Compound & System & Theory & Remark & C_Q(⁶⁷Zn) [MHz] \\
\hline
low-density a-InGaZnO$_4$ (ρ = 4.75 g/cm³) & Zn atom (bonded to 4 O; 3.53 Å from the defect) at an O vacancy (charge +2; the missing O was bonded to 1 In, 1 Ga and 1 Zn; nearest metals In at 2.3 Å, Zn at 2.4 Å, Ga at 2.7 Å, Zn at 2.9 Å and Zn at 3.5 Å) & LAK on r2SCAN geometries & such values missed their lab check; a learned potential made the glass; includes a lasting rearrangement of the glass & -23.5 \\